{"formula": "YMnGe(100) slab", "sg": "P4/nmm", "case": "11.8 Å thick film", "xc": "r2SCAN meta-GGA", "remark": "doubtful", "surface energy γ [J/m2]": 1.5}
{"formula": "NaO (sodium peroxide)", "sg": "Immm", "case": "(010) slab, 9.7 Å thick film", "xc": "r2SCAN meta-GGA", "surface energy γ [J/m2]": 0.6}
{"formula": "TaMoNiAl", "sg": "F-43m", "case": "Re substituting for Mo, 12.5% Re", "xc": "HISS", "DOS near E_F (about ±0.4 eV) [states/eV per atom]": 0.216}
{"formula": "Co4NiCu", "sg": "P-6", "case": "Zn_{Cu}, site fraction 1/6", "xc": "DFT (PBEsol)", "DOS near E_F (about ±0.4 eV) [states/eV per atom]": 1.040, "spin polarization near E_F [%]": -64.89, "maximum local spin moment [Bohr magnetons]": 1.672}
{"formula": "B20 PdAl", "case": "Co_{Pd}, site fraction 1/16", "xc": "r2SCAN meta-GGA", "unit-cell parameter a [angstrom]": 4.847, "average of the 13 shortest interatomic distances from the doping site [angstrom]": 2.731, "ΔV/V (per-atom volumes) [%]": -1.079}
{"formula": "Fe2GaAl", "sg": "Pm-3m", "case": "Cu substituting for Ga (site 1 of 2), 1 in 8", "xc": "PBEsol+DMFT", "largest local d moment surviving at long times in the paramagnet [Bohr magnetons]": 1.160, "largest instantaneous d-electron local moment [Bohr magnetons]": 2.008}
{"formula": "W2Mo", "case": "(101) surface slab, thickness ≈ 12 Å, indexed as {310} in the underlying cubic cell, V substituted for the outermost W", "xc": "DFT (PBEsol)", "average nearest-neighbor distance ⟨d_NN⟩ [angstrom]": 2.617, "thickness t measured between outermost atomic centres [angstrom]": 10.38, "separation between a replacement atom and the closest atom in the rest of the thin film [angstrom]": 2.528}
{"formula": "Pt5SSe4Te5", "sg": "P3m1", "case": "Br substituting for Se (site 4 of 4), 1 in 12", "xc": "optB88-vdW", "remark": "doubtful: it includes the strain energy of another functional's geometry", "substitutional energy [eV]": -0.1}
{"formula": "BaZrIr", "sg": "P4/nmm", "case": "Zr_{i} (q = 0), 24-atom host supercell, chemical potentials taken from the elemental phases", "xc": "r2SCAN meta-GGA", "ΔE_f [eV]": 2.8}
{"formula": "MgAg2Cu", "case": "(100) surface slab, ~10 Å slab cut parallel to {110} of the tetragonal parent structure, with Pd occupying the outermost Ag sites", "xc": "DFT (PBEsol)", "remark": "doubtful", "DOS near E_F (about ±0.2 eV) [states/eV per atom]": 0.305}
{"formula": "α″-Fe8N(101) slab", "case": "8.3 Å thick film", "xc": "DFT (PBEsol)", "surface energy γ [J/m2]": 2.8}
{"formula": "Rb3KZn2Ge2", "sg": "Pm", "xc": "DD-r2SCANH", "theoretical largest E_g near the Fermi energy [eV]": 1.214, "theoretical E_LUMO − E_HOMO [eV]": 1.214}
{"formula": "ScGa2AlN4", "sg": "Cmmm", "case": "Ge_{Ga}, site fraction 1/8", "xc": "HSE06 hybrid DFT", "remark": "doubtful: it includes the strain energy of another functional's geometry", "substitutional energy [eV]": 1.9}
{"formula": "HfTi2Mn8Zn", "sg": "P3m1", "case": "W_{Mn} (next to 3 Hf, 6 Mn and 3 Ti), 12.5% W-doped", "xc": "r2SCAN meta-GGA", "unit-cell parameter a [angstrom]": 4.814, "unit-cell parameter c [angstrom]": 7.848, "average of the 12 shortest interatomic distances from the doping site [angstrom]": 2.680, "ΔV/V (per-atom volumes) [%]": 4.870}
{"formula": "LiZrPdAl", "sg": "F-43m", "xc": "evGW0@r2SCAN", "theoretical largest E_g near the Fermi energy [eV]": 1.215, "theoretical E_LUMO − E_HOMO [eV]": 1.215}
{"formula": "EuCo2P2", "sg": "I4/mmm", "xc": "r2SCAN meta-GGA", "remark": "doubtful: it relaxed to a cell whose proportions differ from the given one's by over 8%", "DOS near E_F (about ±0.4 eV) [states/eV per atom]": 0.979, "spin polarization near E_F [%]": 58.03, "maximum local spin moment [Bohr magnetons]": 6.798}
{"formula": "Hf4VGa3", "sg": "I4/mcm", "xc": "r2SCAN meta-GGA", "theoretical energy band gap [eV]": 0.0}
{"formula": "PdTe2O5", "sg": "C2/c", "case": "O_{i} (q = 0), 32-atom host supercell, chemical potentials taken from the elemental phases", "xc": "HSE06 hybrid DFT", "ΔE_f [eV]": 2.1}
{"formula": "YAsTe(001) slab", "sg": "Pnma", "case": "8.0 Å thick film", "xc": "r2SCAN meta-GGA", "surface energy γ [J/m2]": 0.8}
{"formula": "ZrTiTe4", "sg": "P2/m", "case": "Ni_{Ti}, site fraction 1/4", "xc": "DFT-LDA", "remark": "doubtful: it includes the strain energy of another functional's geometry", "substitutional energy [eV]": 2.6}
{"formula": "Sc4FeGa(010) slab", "sg": "C2/c", "case": "11.5 Å thick film", "xc": "r2SCAN meta-GGA", "DOS near E_F (about ±0.2 eV) [states/eV per atom]": 0.878}
{"formula": "TaMo3CN3", "sg": "P3m1", "case": "Si_{C}, site fraction 1/4", "xc": "rMS-RPBEl", "remark": "doubtful: it includes the strain energy of another functional's geometry", "substitutional energy [eV]": 2.9}
{"formula": "YRu2Ga2C", "sg": "P4/mmm", "case": "neutral C vacancy, 24-atom cell", "xc": "r2SCAN meta-GGA", "average nearest-neighbor outward relaxation at the defect site [angstrom]": 0.133, "max. displacement of host atoms [angstrom]": 0.133}
{"formula": "Cu4In3AlO8", "sg": "C2/m", "case": "V_{Cu} (q = 0) (2-fold site), 32-atom host supercell, chemical potentials taken from the elemental phases", "xc": "r2SCAN meta-GGA", "ΔE_f [eV]": 1.3}